Calculations on CsKTeO3 (P63) with PBE yield a density of 3.96 g/cm³ and a cohesive energy per atom of 3.69 eV per atom.
With PBEsol+DMFT at 600 K with a fixed double counting, we obtain for Y2Co15Zn2 (R-3m) (double counting: fixed, kelvin: 600) a share of the density of states projected onto magnetic ions at the poorer gap edge in dynamical mean-field theory (0 if there is no gap or a wide band sets it) of 0.0 %.
With r²SCAN+rVV10, we obtain for AgAuS (Fddd) a magnetization M of 0.00 μB/atom.
Calculations on CuFeF6 (P42nm) with r2SCAN yield a maximum atomic magnetic moment μ_max of 3.84 μB, a magnetic polarization J of 0.37 T and an energetic preference for ferromagnetism over the lowest-lying alternative ordering of 8 meV per magnetic atom.